When the fcc Al Σ9 (221)/[1-10] symmetric tilt GB with Hg substituted for Al (Hg boundary coverage Γ = 1/(0.48 nm²), extension normal to the boundary at 0 K with the in-plane lattice clamped, bicrystal with 80 sites, least width 5.6 Å and 14 Å between adjacent boundaries, its length with clean boundaries defining zero strain) is calculated with DFT-r2SCAN, the distance between the Al–Al neighbours stretched most by the load at 0% strain is 2.70 Å and the radius of the largest empty sphere between nuclei at 0% strain is 2.2 Å.